DFT results

At the r²SCAN level, tetragonal HfGdH4 (space group No. 123) shows a formation energy per atom of -0.63 eV/atom.
At the r²SCAN level, hexagonal ZrScLa (space group No. 187) shows a formation energy per atom of 0.20 eV/atom.
According to r²SCAN, hexagonal Al9Rh2Ba (space group No. 191) has a formation energy per atom of -0.61 eV/atom.
According to r²SCAN, AlHf3C2 MAX phase has a formation energy per atom of -0.90 eV/atom.